Simulation summary

We ran DFT (r2SCAN) on the (11-20) surface of KNCO (space group R3m) (12.5 Å film) and found that its theoretical energy band gap is 4.81 eV.